* tantalum impurity at the CSL Σ5 (210)[001] symmetric tilt boundary in fcc rhodium, substituting on the most open Rh site, one solute atom per 0.81 nm²: DFT-r2SCAN (remark: this method missed its lab check) segregation energy from a substitutional site in bulk Rh (negative if bound) 0.15 eV